DFT results

Within DFT-r2SCAN, Gd2(SO4)3 (space group R-3c) is found to have a basal-plane hole effective mass of 14 m0 and a c-axis hole effective mass of 12 m0.
Within DFT-r2SCAN, Y3Pd3Zn (space group Cmcm) is found to have an average Y Bader charge of 1.65 e, an average Pd Bader charge of -1.59 e and an average Zn Bader charge of -0.19 e.
Within DFT-r2SCAN, Pb8Te (space group I4/mmm) is found to have an unscreened plasma frequency of 6.13 eV, a square root of the mean-square Fermi velocity of 9.59 ×10⁵ m/s, a ρλ of 13.5 ×10⁻¹⁶ Ω m², a minimum plasma energy ħω_p of 6.07 eV, a Drude plasma energy (maximum over directions) of 6.25 eV and a ρλ product along the best axis of 12.6 ×10⁻¹⁶ Ω m².
RbCuScSe3 (space group P21/m) was studied in r²SCAN+rVV10, where its electric field gradient (EFG) Vzz at rubidium nuclei equals -3.56 ×10²¹ V/m², its asymmetry parameter of the electric field gradient at Rb equals 0.69, its magnitude of the Rb quadrupole coupling constant equals 11.5 MHz, its highest NQR transition frequency for Rb equals 6.20 MHz, its electric field gradient (EFG) Vzz at copper nuclei equals -4.71 ×10²¹ V/m² and its asymmetry parameter of the electric field gradient at Cu equals 0.99.
SrAu2SnGe (space group P4/nmm) was studied in DFT-r2SCAN, where its interband ε2 at 0.5 eV equals 58, its interband ε2 at 0.75 eV equals 26, its interband ε2 at 1 eV equals 14, its interband ε2 at 1.25 eV equals 21, its interband ε2 at 1.5 eV equals 15 and its interband ε2 at 2 eV equals 11.
Sr4VMoO8 (space group C2/m) was studied in r²SCAN+U, where its single-crystal elastic constant C46 equals -2.6 GPa.
EuPO4 (space group P2_1/c) was studied in DFT-r2SCAN, where its number of electrons in occupied 5d states per Eu atom equals 1.1, its band center ε_5d − E_VBM of occupied Eu states equals -3.50 eV, its number of electrons in occupied 4f states per Eu atom equals 6.2, its band center ε_4f − E_VBM of occupied Eu states equals -1.01 eV, its number of electrons in occupied 3p states per P atom equals 1.0 and its band center ε_3p − E_VBM of occupied P states equals -5.08 eV.
Ba2YCo2F11 (space group P3_2) was studied in r²SCAN+U, where its energy above the ground-state hull equals 69 meV per atom and its density ρ equals 4.93 g/cc.
Within DFT-r2SCAN, Mg2PtAu4 (space group I4/mmm) is found to have an intensity reflection coefficient at 450 nm of 53 %, an intensity reflection coefficient at 550 nm of 63 %, an intensity reflection coefficient at 633 nm of 66 % and an intensity reflection coefficient at 650 nm of 67 %.
Within DFT-r2SCAN, Ca2LaZn4 (space group Immm) is found to have a lightness (L*) of 86, a CIELAB a* of 3, a color parameter b* of 4 and a C* of 5.
Within DFT-r2SCAN, Zr4NbC4 (space group I4/m) is found to have a real part ε1 of the complex permittivity for 633 nm light of 3.3 and an imaginary part of the dielectric function at 633 nm of 16.
Y4Rh2CuGa (space group P4/mmm) was studied in DFT-r2SCAN, where its volume-specific absorption cross-section σ_abs/V of a small sphere in H₂O (400–700 nm) equals 22 μm²/μm³ and its volume-specific absorption cross-section σ_abs/V of a small sphere in H₂O (700–1350 nm) equals 8.9 μm²/μm³.